First-principles data

compound; space group; system; functional; remark; result
Ti4Cu2O; Fd-3m; -; HSE06; -; largest spin moment on one atom 0.411 μB
Mg2Zn6S2Te5I; Cm, #8; intermediate pair; r²SCAN; -; computed gap between filled and empty levels 1.442 eV
RhGaSe3; -; neutral Ga vacancy in a sheet, 20-atom cell, from the pure elements; LDA; doubtful: it includes the strain energy of another functional's geometry; formation energy 2.8 eV
ordered W0.25Mo0.75Ru3; P-6m2, #187; neutral missing Ru atom (next to 3 Mo, 8 Ru and 1 W), supercell of 48 atoms; HSE06; -; density of states within about 0.4 eV of the Fermi level 0.781 states/eV per atom
TiSi2C3(010); Imm2, #44; film 9.6 angstroms in thickness; HSE06; -; ionization potential 6.0 eV
SrNi2Ga2; P4/nmm, #129; -; SevenNet-l3i5 (machine-learned potential); -; bulk modulus 81 GPa
SrPtPoO6(11-20); P312, #149; film 10.8 angstroms in thickness; r²SCAN; doubtful: the cell isn't fully relaxed; electron affinity 5.7 eV
zirconium ditelluride (ZrTe2); C2/m, #12; -; TM; -; density of states within about 0.2 eV of the Fermi level 0.320 states/eV per atom
Ni2AgTe3; P-3m1; I substituting for Te, 1 in 18; r²SCAN+rVV10; -; density of states within about 0.4 eV of the Fermi level 0.260 states/eV per atom
Tl2InTiCl6; R-3, #148; -; LDA; doubtful: it includes the strain energy of another functional's geometry; formation energy -1.3 eV per atom
Ta3W4Mo; R3, #146; neutral W-on-Ta antisite defect, supercell size: 32 atoms, reference: pure elements; PET-OMat-S (machine-learned potential); -; formation energy 0.3 eV
RuCo3CuAl3; P4mm, #99; -; HSE12s; -; "density of states within about 0.4 eV of the Fermi level 0.271 states/eV per atom; spin polarisation near the Fermi level -19.66 %; largest spin moment on one atom 2.384 μB"
CoNiCu4(11-20); P3m1, #156; film 5.0 angstroms in thickness; GGA-PBEsol; -; computed band gap 0.0 eV
Pd4AuZn5; P4/mmm, #123; -; GGA-PBEsol; without LO-TO splitting; highest zone-center phonon frequency 214 cm⁻¹
ScAg2GaS4; I-4, #82; Hg dopant on a Ga site, substitution level 1/5; HSE06; doubtful: it includes the strain energy of another functional's geometry; substitution energy 3.2 eV
Sc4Co2Cu(0001); R-3m, #166; film 14.1 angstroms in thickness; GGA-PBEsol; -; surface energy 1.1 J/m²
Rb2ZrBr6; I4/m; -; r²SCAN; -; "computed widest gap near the Fermi level 3.155 eV; computed gap between filled and empty levels 3.155 eV"
Au3Cu; Pmmn, #59; Ni dopant on an Au site (site 2 of 2), substitution level 1/24; HSE06; -; density of states within about 0.4 eV of the Fermi level 0.243 states/eV per atom
Ti4NiAg; P4/mmm, #123; -; r²SCAN+rVV10; -; volume 16 Å³ per atom
Ti2PdZn; F-43m; Sc substituting for Ti (next to 4 Pd and 4 Ti), 1 in 16; r²SCAN; -; substitution energy 0.0 eV
ZnAlGaSiAs4; I-4, #82; -; GGA-PBEsol; -; "hole mass (harmonic mean over directions) 0.170 m_e; shear modulus (Hill average) 42.40 GPa; Young's modulus (Hill average) 106.5 GPa; highest zone-centre vibration of the computed cell 382.6 cm⁻¹; energy of mixing from ZnGa2SiAs4 and ZnAl2SiAs4 in the I-42m structure 1.151 meV/atom; Poisson's ratio (Hill average) 0.257"
CaZnIn(10-10); P-62m, #189; film 12.6 angstroms in thickness; vdW-DF2; -; work function 3.4 eV
ordered In0.5Ga0.5S0.5Se0.5(100); Pmn21, #31; film 7.7 angstroms in thickness; HSE06+D3(BJ); -; ionization potential 6.2 eV
AcZnPO(100); P4/nmm, #129; film 14.3 angstroms in thickness; GGA-PBEsol; -; computed smallest direct gap 0.830 eV
BaIrRhCu(11-20); R3m, #160; film 6.5 angstroms in thickness; GGA-PBEsol; -; "mean distance to the nearest neighbour 2.587 Å; distance between the film's outermost nuclei 4.507 Å; shortest distance between two atoms 2.399 Å"
ScAsS; P4/nmm; neutral S-on-As antisite, 48-atom cell, from the pure elements; HSE06; doubtful: it includes the strain energy of another functional's geometry; formation energy 0.1 eV
V2WFe(110); Fm-3m, #225; film 10.4 angstroms in thickness; r²SCAN+rVV10; doubtful; work function 4.8 eV
ordered In0.5Ga0.5AlO3; R-3, #148; Sn dopant on an In site, substitution level 1/4; r²SCAN+rVV10; -; substitution energy 2.2 eV
LaBSiO5; P31, #144; neutral interstitial Cu atom, supercell of 24 atoms; HSE06; doubtful: the result may have an error that comes from the set-up or the analysis; largest spin moment on one atom 0.085 μB
ordered Ni5Si0.5Ge0.5; P-1, #2; -; r²SCAN-L; doubtful: it includes the strain energy of another functional's geometry; formation energy -0.2 eV per atom
ZrNbRuC(11-20); P-6m2, #187; film 6.2 angstroms in thickness; r²SCAN+SOC; -; density of states within about 0.2 eV of the Fermi level 0.554 states/eV per atom
NbRhNi2(001); Pmmn, #59; film 4.6 angstroms in thickness; r²SCAN; -; "mean distance to the nearest neighbour 2.516 Å; distance between the film's outermost nuclei 2.773 Å; shortest distance between two atoms 2.508 Å"